Computed values

Within PBEsol+DMFT, AlNb (P4/nmm, #129) is found to have a computed band gap of 0.00 eV. CdPd (P4/mmm, #123) was studied in r2SCAN-L, where its computed band gap equals 0.00 eV. Fe2La3N3P2 (I4/mmm, #139) was studied in HISS, where its computed band gap equals 0.00 eV. Within DFT (r2SCAN), a (11-20)-oriented ordered PdIn0.5Ga0.5 surface (P63/mmc, #194) (8.3 Å thick film) is found to have a computed band gap of 0.00 eV.